Calculated properties

transition-state theory on ωB97M-V//r2SCAN+rVV10 run on clean GaAs(110), strained by +1.5% in its plane, reaction AsH3(g) → AsH2* + H* (dissociative adsorption; AsH2 goes to the Ga atom and H to the As atom) at two bonded surface atoms (bare Ga and bare As), 1.39 nm² cell (remark: r2SCAN+rVV10 missed its lab check on barriers) finished: log10 of the rate of crossing the barrier in s⁻¹ (from the gas at 1 Torr, per free site, 400 °C) = -3.6, log10 of the rate of crossing the barrier in s⁻¹ (from the gas at 1 Torr, per free site, 550 °C) = -2.4, log10 of the rate of crossing the barrier in s⁻¹ (from the gas at 1 Torr, per free site, 700 °C) = -1.6, log10 of the rate constant of crossing the barrier in s⁻¹ (from the adsorbed state, 400 °C) = 1.9, log10 of the rate constant of crossing the barrier in s⁻¹ (from the adsorbed state, 550 °C) = 3.8, log10 of the rate constant of crossing the barrier in s⁻¹ (from the adsorbed state, 700 °C) = 5.1
a mean-field microkinetic model on optB88-vdW//rev-vdW-DF2 (worse than guessing on published processes) run on thermal ALD of MoSi2 on Mo/Si-terminated tetragonal MoSi2(110) from MoO2Cl2, then SiH3Cl, doses: 10 Pa for 2 s then 100 Pa for 10 s, with 5 s purges (remark: this model missed its lab check; some by-products' volatility is assumed; no growth of MoSi2, with solid SiO2 favoured; that may be false, as this functional puts deposition too far uphill; not yet steady) finished: net Mo growth per cycle (200 °C) = 0.012 atoms/nm², net Si growth per cycle (200 °C) = 0.024 atoms/nm²
DFT-PBEsol run on β-phase Si3N4 (10-10) surface with areal densities of 4.5 NH2/nm² and 4.5 NH/nm², band of the umbrella of CH3 bonded to N (6 modes per cell) at the reacting site after the step N-H* + Hf(NMe2)4 → N-Hf(NMe2)3* + HNMe2, 1.3 nm² per periodic cell (remark: not checked against measurements; the product may have lower forms) finished: infrared intensity (per cell, field normal to the surface) = 1.7 km/mol
r2SCAN with semicore states run on non-crystalline In–Ga–Zn oxide with [In]:[Ga]:[Zn] = 3:2:1, O atom (bonded to 2 Ga and 1 Zn at 1.86 to 1.99 Å), no defects, quench #3 (remark: such values missed their lab check; a learned potential made the glass) finished: quadrupole coupling C_Q of ¹⁷O = 5.67 MHz
RPBE//rev-vdW-DF2 run on splitting of chemisorbed CH3CH(CH3)NCHCH3 into adsorbed CH3CH(CH3)NCCH3 and a hydrogen adatom on Al-terminated Ni2Al3(10-11) finished: activation barrier from the adsorbed reactant = 0.47 eV, energy of the transition state relative to the gas-phase reactant = -0.59 eV
DFT-r2SCAN run on non-crystalline In–Ga–Zn oxide with [In]:[Ga]:[Zn] = 10:1:1, In atom (with a share of the trapped electrons; neighbours O at 2.25, 2.26, 2.26 and 2.36 Å; nearest metal Zn at 3.04 Å; 1.9 Å from the defect) at an O vacancy with one H 2.6 Å away (charge -1; as H on metal; the missing O was bonded to 3 In; the metals nearest to the vacant site are In at 1.9 Å, In at 2.2 Å, In at 2.3 Å, In at 2.9 Å and Zn at 3.2 Å) (remark: not checked against measurements; a learned potential made the glass; it may ionize in a larger cell; metals trap two of the electrons, and in HSE06 such forms are almost never as stable as charge +1; without the cell's charged background, about 0.2 eV higher per unit of positive charge; with the core hole its sign may differ) finished: initial-state In 1s binding-energy shift (relative to its element's mean in the defect-free film) = 0.59 eV, initial-state In 1s binding-energy shift (relative to the same atom without the defect) = 0.20 eV
r2SCAN+rVV10 run on bare monoclinic HfO2(-111), band of the symmetric Hf-O stretch of O bonded to two Hf (one mode per cell) at the reacting site after the step HfCl3* → HfCl2* + Cl* (earlier: HfCl4 dissociates at its bond to Cl), 1.3 nm² cell (remark: such values missed their lab check in r2SCAN+rVV10; the product may have lower forms) finished: harmonic wavenumber = 498 cm-1
r2SCAN ΔSCF on r2SCAN+rVV10 geometries run on hydroxylated wurtzite ZnO(0001) surface with 5.6 OH per nm² in bridge sites, surface O atom (bonded to 3 Zn, and to In of the adsorbate; 0.1 Å below the adsorbate-free surface's top heavy atom) beside the adsorbed product of the step O-H* + In(acac)3 → O-In(acac)2* + Hacac, coverage 0.92 × 10¹⁴ cm⁻² (remark: its lab check passed, but had no case like this; the slab has an unscreened polarization field; the product may have lower forms) finished: final-state (screening) part of the O 1s shift (relative to the substrate's own line) = -0.05 eV
DFT-HSE06 run on alpha-quartz silicon(IV) oxide, B_Si–Ga_Si pair, charge-state-specific ground-state geometry (remark: the supercell may bias an open shell's anisotropy; not checked against measurements) finished: change in formation energy at a hydrostatic volume change of -1.5% (charge -1, Fermi level at the valence band top) = -11 meV, change in formation energy at a hydrostatic volume change of +1.5% (charge -1, Fermi level at the valence band top) = 9 meV, change in formation energy at -2% biaxial strain in the (001) plane (charge -1, Fermi level at the valence band top) = -22 meV, change in formation energy at +2% biaxial strain in the (001) plane (charge -1, Fermi level at the valence band top) = -3 meV, change in formation energy at -1% strain under uniaxial stress along [100] in the most favourable orientation (charge -1, Fermi level at the valence band top) = -31 meV, change in formation energy at +1% strain under uniaxial stress along [100] in the most favourable orientation (charge -1, Fermi level at the valence band top) = -37 meV
r2SCAN on HSE06 geometries run on MgO [Fm-3m], Ga on Mg's site next to a vacancy of O, charge 0, spin 1/2, about C4v symmetry, nucleus: O with 6 Mg at 2.10 to 2.12 Å, 3.5 Å from the atom with the most spin, mean of 4 alike (remark: in a test radical the isotropic part was over 25% off the all-electron value) finished: isotropic ¹⁷O hyperfine coupling a = -4.91 MHz, axial ¹⁷O hyperfine coupling b (A∥ = a + 2b) = -1.04 MHz
LAK on r2SCAN geometries run on heavily doped InP (F-43m) with 1.56% substitution of In by Hg ([Hg] = 3.1×10²⁰ cm⁻³), periodic dopant array, charge state q = 0, cell fixed to the undoped r2SCAN+rVV10 lattice, no SOC (remark: not checked against measurements) finished: Fermi level below the valence band edge (undoped host with as many holes in rigid bands) = 0.106 eV, density of states at the Fermi level (undoped host with as many holes in rigid bands) = 4.4e+21 per eV per cm³
TASK run on an N dangling bond (backed by two Si and one Ga) with added F near the interface of Si3N4 on the polar faces of Al0.25Ga0.75N, 1.3 Å into the amorphous Si3N4 from interface 1, the metal face, (0001), of Al0.25Ga0.75N against Si3N4 (remark: one site in one model; a lower structure may be missing; the passivant doesn't stay bonded at the defect; the defect moves or rebonds away from this site; the same calculation in HSE06 missed its lab check) finished: transition level above valence band of Al0.25Ga0.75N (-1/-2) = 1.13 eV
CCSD(T) with measured sublimation enthalpies run on the reaction Ru(EtCp)(dmpd)(g) + 29/2 O2(g) → Ru(s) + 14 CO2(g) + 9 H2(g) + H2O(g), dmpd: 2,4-dimethylpentadienyl finished: reaction enthalpy at 298 K = -60.40 eV
HSE06-D3(BJ)//r2SCAN+rVV10 run on CoF2 surface with (110) orientation, reaction Co* + F* + Al(CH3)3(g) → Co(CH3)* + AlF(CH3)2(g) at a top Co atom (originally bonded to 5 F), 1.25 nm² slab cell (remark: not checked against measurements) finished: reaction energy of the ligand's uptake = 0.23 eV
LAK on r2SCAN geometries run on amorphous Ga2O3, O atom (bonded to 3 Ga; 2.92 Å from the defect) at an O vacancy holding one H (charge -1; as H on metal; the missing O was bonded to 3 Ga; nearest metals Ga at 1.6 Å, Ga at 1.9 Å, Ga at 2.1 Å, Ga at 3.2 Å and Ga at 3.4 Å) (remark: such values missed their lab check; a learned potential made the glass; metals trap two of the electrons) finished: quadrupole coupling C_Q of ¹⁷O = 4.76 MHz
rev-vdW-DF2 run on Ti(CH3)Cl3 adsorbed on the CH3CH(CH2)CH3-precovered Al-terminated Al3Ti(110) surface (3.6 CH3CH(CH2)CH3/nm²), slab cell with a surface area of 1.4 nm² (remark: this method missed its lab check on clean surfaces) finished: adsorption energy (negative if bound) = -0.56 eV